Computed values

[r2SCAN+rVV10] bare Ru(0001), (cyclopentadienyl)tris(dimethylamido)hafnium adsorbed on a full inhibitor layer of N,N-dimethylaniline (bound by PhNMe2 → C8H10N* + ½ H2; 1.9 per nm²), 1.57 nm² cell: nearest molecule-to-inhibitor H-H distance = 2.02 Å, Δz of the precursor's Hf from the undisturbed layer's top heavy atom, positive above it = 3.1 Å, adsorbate net charge from Bader analysis = -0.01 e